We ran r²SCAN on HoMg (Pm-3m) and found that its ΔV per inserted H atom is 1.7 Å³.